* beta-Ga2O3 (space group C2/m), Li–Ca complex (Li_Ga–Ca_Ga), charge -1, on the Ga site with 4 O at 1.84 to 1.87 Å and the Ga site with 6 O at 1.94 to 2.07 Å, atom: Li with 4 O at 1.79 to 1.92 Å, part of the defect: r2SCAN ΔSCF (remark: such values missed their lab check, which had only other elements) core-level Li 1s binding-energy shift (relative to Li on Ga's site at charge -2) 0.40 eV, initial-state part of the Li 1s shift (relative to Li on Ga's site at charge -2) 0.57 eV, final-state (screening) part of the Li 1s shift (relative to Li on Ga's site at charge -2) -0.17 eV